First-principles data

DFT (PBEsol) predicts that Cs2AgRhF6 (Fm-3m) has a m_e* of 0.93 m₀.
EV93 predicts that monoclinic Mg4Se2I3Br (Cm) (remark: doubtful) has a m_e* of 0.41 m₀.
MS1 gives AlB3N4 (Amm2) a m_e* of 0.62 m₀.
optB88-vdW predicts that CSe2 (P42/mnm) (remark: doubtful) has a m_e* of 1.14 m₀.
vdW-DF predicts that ZrGeO4 (I41/a) (+2.25% shear strain between [100] and [001]) (remark: doubtful) has a m_e* of 1.02 m₀.
DFT-LDA predicts that monoclinic In2MgSe2S2 (C2) has a m_e* of 0.14 m₀.
DFT (PBEsol) predicts that Sr2LiAuO4 (P4/mmm) has a m_e* of 1.05 m₀.
HSE06+D3 predicts that CO (Pnma) has a m_e* of 1.43 m₀.
DFT (PBEsol) predicts that tetragonal PbZrSn2O6 (P4mm) has a m_e* of 0.36 m₀.
r2SCAN meta-GGA predicts that Mg4Ge4Te3SSe4 (P1) has a m_e* of 0.33 m₀.
DFT-LDA predicts that monoclinic BaSiP2O8 (C2/m) has a m_e* of 0.52 m₀.
DFT (PBEsol) gives RbTaBr6 (R-3m) (remark: doubtful: two programs disagree under PBEsol) a m_e* of 1.29 m₀.
DFT (PBEsol) gives monoclinic GaLaTeSe (Pm) a m_e* of 0.43 m₀.
HSE06+D3 gives triclinic C16H4Cl4N4 (P-1) a m_e* of 5.88 m₀.
HSE06 hybrid DFT gives triclinic Li2GeTe3 (P1) a m_e* of 0.51 m₀.
rev-vdW-DF2 predicts that orthorhombic bromine azide (Cmc21) (external pressure of 4 GPa) has a m_e* of 1.37 m₀.
HSE06 hybrid DFT predicts that chalcopyrite silver gallium sulfide (biaxial ε_∥ = +0.8%, (100) plane) has a m_e* of 0.19 m₀.
HSE06 hybrid DFT gives monoclinic C10H10Br2N2Pd (C2/m) (remark: doubtful) a m_e* of 1.62 m₀.
HSEsol gives monoclinic C5H12N2S (P21/c) (external pressure of 0.5 GPa) (remark: doubtful) a m_e* of 2.94 m₀.
rVV10 gives triclinic C6H8B2Te4 (P-1) a m_e* of 1.22 m₀.
rVV10 predicts that triclinic C6H4F4I2N2 (P-1) (remark: doubtful) has a m_e* of 4.62 m₀.
MS2 predicts that wurtzite GaAs (P63mc) has a m_e* of 0.05 m₀. As measured, GaAs (F-43m) has an electron mass of 0.067 m_e (bulk).
MGGAC predicts that ScInSe3 (P21/m) (remark: doubtful) has a m_e* of 0.77 m₀.
r2SCAN+D3(BJ) gives magnesium metasilicate post-perovskite (under uniaxial strain of -1.2% in the [100] direction) a m_e* of 0.40 m₀.
BLYP gives trigonal TaSrSbO6 (P312) a m_e* of 0.57 m₀.
DFT (PBEsol) gives MgHfO3 (R-3) a m_e* of 1.95 m₀.
HSE06 hybrid DFT predicts that scheelite-type yttrium orthovanadate (I41/a) (under uniaxial strain of -4.5% in the [001] direction) (remark: doubtful) has a m_e* of 3.10 m₀.
DFT (PBEsol) predicts that tetragonal Cd2GeSe4 (I-4) has a m_e* of 0.10 m₀.
r2SCAN meta-GGA gives AuRhO2 (R-3m) a m_e* of 0.54 m₀.
r2SCAN+D3(BJ) gives triclinic C6H11NS5 (P1) (remark: doubtful) a m_e* of 3.05 m₀.
HSE06+D3 predicts that monoclinic RuPbO3 (P21/m) (external pressure of 6 GPa) (remark: doubtful) has a m_e* of 1.06 m₀.
r2SCAN+D3(BJ) gives monoclinic Se2S (P21) (external pressure of 4 GPa) a m_e* of 0.30 m₀.